First-principles data

DFT-r2SCAN gives the 197Au Mössbauer spectrum of Na8AuHg2 (C2/m) a quadrupole splitting ΔEQ of Au of 0.30 mm/s. DFT-r2SCAN gives recoil-free γ-ray resonance absorption by gold-197 in Ga4AuCa (Cmcm, orthorhombic) a quadrupole splitting ΔEQ of Au of 0.49 mm/s, an EFG tensor eigenvalue Vzz for Au of 4.62 ×10²¹ V/m² and an asymmetry parameter η of the Au EFG tensor of 0.09. DFT-r2SCAN gives recoil-free γ-ray resonance absorption by iridium-193 in SnIr2Ca2 (C2/c, monoclinic) a quadrupole splitting ΔEQ of Ir of -2.40 mm/s, an EFG tensor eigenvalue Vzz for Ir of -14.5 ×10²¹ V/m² and an asymmetry parameter η of the Ir EFG tensor of 0.69. DFT-r2SCAN gives the 197Au Mössbauer spectrum of BaAgAuSn2 (I-4m2) a quadrupole splitting ΔEQ of Au of -0.24 mm/s, an EFG tensor eigenvalue Vzz for Au of -2.29 ×10²¹ V/m² and an asymmetry parameter η of the Au EFG tensor of 0.00.